First-principles data

AlFI* dissociation to AlF* + I* on the (110) face of Al-terminated D0₂₃ (ZrAl3-type) ZrAl3
functional: optB88-vdW//rev-vdW-DF2
remark: this method puts whole depositions too far uphill
reaction energy with each species adsorbed separately: 0.13 eV